Computed values

When cubic CaPo (calcium polonide) [Fm-3m] is calculated with AFQMC on cohesion (against r2SCAN), the AFQMC correction to E_coh is 0.00 eV/atom.

When cubic Si(CN2)2 (silicon dicarbodiimide) [Pn-3m] is calculated with AFQMC on cohesion (against r2SCAN), the AFQMC correction to E_coh is -0.09 eV/atom.

When tetragonal BeMgSe2 [I-42d] is calculated with AFQMC on cohesion (against r2SCAN), the AFQMC correction to E_coh is 0.00 eV/atom.

When rhombohedral BaSnO3 (barium tin oxide) [R-3] is calculated with AFQMC on cohesion (against r2SCAN), the AFQMC correction to E_coh is 0.00 eV/atom.

We ran AFQMC on cohesion (against r2SCAN) on chalcopyrite magnesium silicon arsenide and found that its AFQMC correction to E_coh is 0.01 eV/atom.

When CuCd2AlTe4 [I-42m] is calculated with AFQMC on cohesion (against r2SCAN+rVV10), the AFQMC correction to E_coh is -0.14 eV/atom.

We ran AFQMC on cohesion (against r2SCAN) on Mg2Ge2As3P [C2] and found that its AFQMC correction to E_coh is 0.04 eV/atom.

When chalcopyrite As2BeSi is calculated with AFQMC on cohesion (against r2SCAN), the AFQMC correction to E_coh is 0.00 eV/atom.

We ran AFQMC on cohesion (against r2SCAN) on Li2BeSiO4 [C2221] and found that its AFQMC correction to E_coh is 0.00 eV/atom.

We ran AFQMC on cohesion (against r2SCAN) on rhombohedral B2CaO6Sn [R-3] and found that its AFQMC correction to E_coh is -0.06 eV/atom.

When InSbS4 [P2/m] is calculated with AFQMC on cohesion (against r2SCAN), the AFQMC correction to E_coh is 0.09 eV/atom.

We ran AFQMC on cohesion (against r2SCAN+rVV10) on rocksalt magnesium selenide and found that its AFQMC correction to E_coh is -0.13 eV/atom.

When rhombohedral In2S3 (indium(III) sulfide) [R-3c] is calculated with AFQMC on cohesion (against r2SCAN), the AFQMC correction to E_coh is 0.11 eV/atom.

When Rb2LiSb [Cmcm] is calculated with AFQMC on cohesion (against r2SCAN+rVV10), the AFQMC correction to E_coh is -0.05 eV/atom.

When RuAl2 [Fddd] is calculated with AFQMC on cohesion (against r2SCAN), the AFQMC correction to E_coh is 0.19 eV/atom.

We ran AFQMC on cohesion (against r2SCAN) on antifluorite Mg2Ge [Fm-3m] and found that its AFQMC correction to E_coh is -0.05 eV/atom.

When chalcopyrite CuBSe2 [I-42d] is calculated with AFQMC on cohesion (against r2SCAN), the AFQMC correction to E_coh is 0.00 eV/atom.

We ran AFQMC on cohesion (against r2SCAN+rVV10) on SnS2 [R-3m] and found that its AFQMC correction to E_coh is -0.07 eV/atom.

When orthorhombic AsGaSi [Imm2] is calculated with AFQMC on cohesion (against r2SCAN+rVV10), the AFQMC correction to E_coh is -0.09 eV/atom.

We ran AFQMC on cohesion (against r2SCAN) on MgSO4 [Cmcm] and found that its AFQMC correction to E_coh is -0.05 eV/atom.

When tetragonal AlGaMgS4 [I-4] is calculated with AFQMC on cohesion (against r2SCAN+rVV10), the AFQMC correction to E_coh is -0.05 eV/atom.

We ran AFQMC on cohesion (against r2SCAN) on rhombohedral Ba3(AsO4)2 (barium orthoarsenate) [R-3m] and found that its AFQMC correction to E_coh is 0.00 eV/atom.

When tetragonal Ga2PSb [I-42d] is calculated with AFQMC on cohesion (against r2SCAN+rVV10), the AFQMC correction to E_coh is -0.03 eV/atom.

When tetragonal GeHg2Se4 [I-4] is calculated with AFQMC on cohesion (against r2SCAN+rVV10), the AFQMC correction to E_coh is -0.11 eV/atom.